DFT results

| crystal | space group | theory | spin splitting ΔEVB [meV] | valence-band spin-splitting coefficient α [eV Å] | CB spin splitting [meV] | linear spin-splitting coefficient of the conduction band [eV Å] |
|---|---|---|---|---|---|---|
| BiAuTe2 | R-3m, rhombohedral | r²SCAN + SOC | 0.00 | 0.00 | 0.00 | 0.00 |
| Pb2HgS2I2 | C2/m | r²SCAN + SOC | 0.00 | 0.00 | 0.00 | 0.00 |